Calculated properties

Ge2Si3C5 (P3m1) by PET-OMat-S (machine-learned potential) -> volume 11 Å³/atom
ZrNbGeSi (R3m) by PW91 (remark: doubtful: it includes the strain energy of another functional's geometry) -> energy of formation -0.5 eV/atom
ZnMgO2 (#8), -1% isotropic strain within the (100) plane by r2SCAN meta-GGA (remark: doubtful) -> hole mass (harmonic mean over directions) 1.196 m_e
Mg3SSe2 (I-4m2) by GGA-PBEsol -> density 2.924 g/cm³, mean distance to the nearest neighbour 2.514 Å, lattice constant a 4.135 Å, lattice constant c 17.47 Å, mean distance from the Mg site to its 4 nearest neighbours 2.529 Å
PtCoSi2 (#4), -2% isotropic strain within the (001) plane by GGA-PBE -> lattice constant a 4.495 Å, lattice constant b 4.583 Å, lattice constant c 4.969 Å, density 10.07 g/cm³, mean distance to the nearest neighbour 2.361 Å, shortest distance from Pt to its first shell of neighbours 2.432 Å
PbHfO2S (P4/mmm), at 2.5 GPa by GGA-PBEsol -> lattice constant a 4.076 Å, lattice constant c 5.066 Å, density 8.874 g/cm³, mean distance to the nearest neighbour 2.306 Å, shortest distance from O to its first shell of neighbours 2.038 Å, longest distance from O to its first shell of neighbours 2.038 Å
Ge9Si (R3m) by r2SCAN meta-GGA (remark: doubtful: it includes the strain energy of another functional's geometry) -> energy of formation 0.0 eV/atom
AlPd5I2, isolated sheet, +1.5% in-plane uniaxial strain perpendicular to the shortest lattice vector, other dimensions fixed by GGA-PBEsol (remark: without LO-TO splitting) -> top optical phonon 266 cm-1
Ni3Pt3Si2 (#47) by PET-OMat-S (machine-learned potential) -> lowest optical phonon at the zone centre (negative if imaginary) 35.82 cm⁻¹
HfHgCu2S4 (#121) by GGA-PBEsol -> elastic constant C13 71.35 GPa, elastic constant C33 99.98 GPa, elastic constant C44 16.60 GPa, Poisson's ratio (Hill average) 0.407, longitudinal speed of sound in a polycrystal 3.962 km/s, transverse speed of sound in a polycrystal 1.565 km/s
SnCu3Ni3Li (#38) by AM05 -> density of states within about 0.2 eV of the Fermi level 0.488 states/eV per atom
VMo2WTe8 (#6), -1.2% isotropic strain within the (001) plane by DFT-LDA -> density of states within about 0.4 eV of the Fermi level 0.367 states/eV per atom
GaInN2 (#115) by GGA-PBE -> energy relative to the R3m order -25.92 meV/atom
Pb5Mg3Se2Te6 (#8) by DFT-LDA -> volume 32 Å³/atom
WMoN2 (P3m1) by GGA-PBEsol -> density of states within about 0.2 eV of the Fermi level 0.640 states/eV per atom
SiO2 (P6222), +1.5% shear strain between [1-100] and [11-20] by GGA-PBEsol -> mean electron mass 0.53 m_e; vs lab value: SiO2 (amorphous): electron mass = 0.5 m_e (film, tunnelling effective mass, thermally grown thin oxide, Fowler-Nordheim tunnelling)